HfSSe [P21/m], +1.6% uniaxial strain along [001] / PBE+D3(BJ) (remark: without LO-TO splitting) / top optical phonon: 308 cm⁻¹